First-principles data

Calculations on the neutral Na vacancy (V_Na) in tetragonal NaFrH₂ [P4/nmm, No. 129] (32-atom cell, from the pure elements) with r²SCAN+rVV10 (remark: doubtful: the cell's symmetry or starting geometry may have kept it from a lower structure) yield an E_f of 3.1 eV.

With r²SCAN-L, we obtain for a neutral C-on-Mo antisite (C_Mo) (site 1 of 2) in trigonal MoTiSiC₃ [P3m1, No. 156] (48-atom cell, from the pure elements) (remark: doubtful: it includes the strain energy of another functional's geometry) an E_f of 1.2 eV.

With DFT-PBEsol, we obtain for a neutral Ga-on-Nb antisite (Ga_Nb) in tetragonal GaZn₂Nb [P4/mmm, No. 123] (32-atom cell, from the pure elements) an E_f of 2.4 eV.

With MS1, we obtain for a neutral Pd interstitial (Pdᵢ) in tetragonal In₂Pd [I4/mcm, No. 140] (24-atom cell, In-rich) (remark: doubtful: it includes the strain energy of another functional's geometry) an E_f of 1.7 eV.

Calculations on the neutral Ga vacancy (V_Ga) (site 2 of 3) in monoclinic Ga₃In₄P₇ [Cm, No. 8] (42-atom cell, from the pure elements) with hybrid DFT (HSE06) (remark: doubtful: it includes the strain energy of another functional's geometry) yield an E_f of 5.4 eV.

With hybrid DFT (HSE06), we obtain for the neutral Sn vacancy (V_Sn) in monoclinic ordered Sn₀.₂Ge₀.₂Si₀.₆ [C2/m, No. 12] (30-atom cell, from the pure elements) (remark: doubtful: it includes the strain energy of another functional's geometry) an E_f of 2.1 eV.

With r²SCAN+D3(BJ), we obtain for a neutral O interstitial (Oᵢ) in trigonal Zn₄Hg₂SeTe₅ [P3m1, No. 156] (36-atom cell, from the pure elements) an E_f of -0.4 eV.

With DFT-PBEsol, we obtain for the neutral Zn vacancy (V_Zn) (site 2 of 2) in hexagonal Zn₂MgS₃ [P6₃mc, No. 186] (36-atom cell, from the pure elements) (remark: doubtful) an E_f of 4.4 eV.

Calculations on a neutral Ga vacancy (site 6 of 6) in Ga6PAs2Sb3 [P1] (24-atom cell, from the pure elements) with vdW-DF3-opt2 (remark: doubtful: it includes the strain energy of another functional's geometry) yield an E_f of 2.0 eV.

With DFT-PBEsol, we obtain for a neutral O interstitial in Y3PtAl3Ge2 [P-62m] (27-atom cell, from the pure elements) an E_f of -3.0 eV.

With DFT (LDA), we obtain for a neutral Hf vacancy (site 1 of 2) in Hf4MoC3N2 [R-3m] (30-atom cell, from the pure elements) (remark: doubtful: it includes the strain energy of another functional's geometry) an E_f of 6.4 eV.

With DFT (r2SCAN), we obtain for a neutral Ni vacancy (site 1 of 2) in D022 MoNi3 [I4/mmm] (36-atom cell, Mo-rich) an E_f of 1.6 eV.